BaBiO3 (Pm-3m) by DFT (r2SCAN) -> energy of formation -2.0 eV per atom
tetragonal KSi2P3 (P-4m2, #115) by DFT (r2SCAN) -> energy of formation -0.3 eV per atom
tetragonal Ba2Zn3Bi4 (P4mm, #99) by r2SCAN+rVV10 -> energy of formation -0.5 eV per atom
trigonal MoAsTeSe (P-3m1, #164) by r2SCAN+D4 -> energy of formation -0.4 eV per atom
tetragonal BeGeP2 (P-4m2, #115) by DFT (r2SCAN) -> energy of formation -0.3 eV per atom
cubic zirconium vanadate (Pa-3, #205) by hybrid DFT (HSE06) -> energy of formation -2.8 eV per atom
cubic Cs2YInCl6 (Fm-3m, #225) by r2SCAN+rVV10 -> energy of formation -2.2 eV per atom
Zr3TlN (Pm-3m) by r2SCAN+rVV10 -> energy of formation -0.9 eV per atom
tetragonal BaIrB (P4/nmm, #129) by r2SCAN+rVV10 -> energy of formation -0.5 eV per atom
NbS2Cl2 (C2/m) by r2SCAN+D4 -> energy of formation -1.3 eV per atom
trigonal HfZrSiI2 (P3m1, #156) by r2SCAN+rVV10 -> energy of formation -0.9 eV per atom
CaTiGeO5 (Cc) by DFT (r2SCAN) -> energy of formation -2.9 eV per atom
orthorhombic sodium hydroxide (Cmcm, #63) by DFT (r2SCAN) -> energy of formation -1.4 eV per atom [experimental value: formation enthalpy = -425 kJ/mol (rhombic, 298 K)]
hexagonal Na5SnTe (P6_3/mmc, #194) by DFT (r2SCAN) -> energy of formation -0.6 eV per atom
hexagonal HfPdGe (P-62m, #189) by DFT (r2SCAN) -> energy of formation -0.8 eV per atom
NaW2O6 (P4/mmm) by DFT (r2SCAN) -> energy of formation -2.3 eV per atom
orthorhombic CaMgSn (Pnma, #62) by DFT (r2SCAN) -> energy of formation -0.7 eV per atom
monoclinic strontium metaniobate (C2/m, #12) by DFT (r2SCAN) -> energy of formation -3.1 eV per atom
tetragonal Cu2GaAlTe4 (I-42m, #121) by DFT (r2SCAN) -> energy of formation -0.4 eV per atom
monoclinic iron(II) titanate (Cc, #9) by r2SCAN+U -> energy of formation -2.6 eV per atom [experimental value: FeTiO3 (ilmenite, R-3): formation enthalpy = -1232 kJ/mol (298 K)]
tetragonal YZrNbH3 (P4/nmm, #129) by DFT (r2SCAN) -> energy of formation -0.5 eV per atom
tetragonal YbInBi (P4/nmm, #129) by DFT (r2SCAN) -> energy of formation -0.5 eV per atom
Mg2CoMoO6 (R3) by r2SCAN+U -> energy of formation -2.3 eV per atom
trigonal Li6CuSi2 (P-3m1, #164) by DFT (r2SCAN) -> energy of formation -0.1 eV per atom